Calculated properties

| Formula | Space group | Theory | Root-mean-square Fermi velocity [10⁵ m/s] | Plasma frequency along a [eV] | Plasma frequency along b [eV] | Plasma frequency along c [eV] |
|---|---|---|---|---|---|---|
| Fe$_2$Co$_2$Al$_7$ | I4/mmm, No. 139 | r2SCAN meta-GGA | 3.26 | 2.57 | 2.57 | 0.53 |
| FeCo2 | P4/mmm | r2SCAN meta-GGA | 5.31 | 6.81 | 6.81 | 7.07 |
| Y4Ni3Ge | Pmm2 | r2SCAN meta-GGA | 3.05 | 3.25 | 3.45 | 1.70 |
| HfCoAl2 | Cmcm | r2SCAN meta-GGA | 4.47 | 4.77 | 3.93 | 2.77 |
| La$_2$Rh$_2$Zn | C2/c, No. 15 | r2SCAN meta-GGA | 3.29 | 2.67 | 2.61 | 2.48 |
| CoAl$_4$ | Cmmm, No. 65 | r2SCAN meta-GGA | 7.83 | 5.84 | 3.62 | 4.31 |
| FeCo$_4$Al | C2/m, No. 12 | r2SCAN meta-GGA | 4.27 | 5.76 | 5.69 | 5.90 |
| CeCuAl | P-62m, No. 189 | r2SCAN meta-GGA | 1.80 | 1.62 | 1.62 | 2.89 |
| MnCo$_5$Ga$_4$ | R-3m, No. 166 | r2SCAN meta-GGA | 2.92 | 4.17 | 4.17 | 0.98 |
| Sc$_4$FeAl$_3$ | Im-3m, No. 229 | r2SCAN meta-GGA | 3.53 | 2.88 | 2.88 | 2.88 |
| Ir$_2$MnSi | I4/mmm, No. 139 | r2SCAN meta-GGA | 4.65 | 2.98 | 2.98 | 4.20 |
| CaPd2Al3 | P6/mmm | r2SCAN meta-GGA | 6.46 | 5.43 | 5.43 | 5.90 |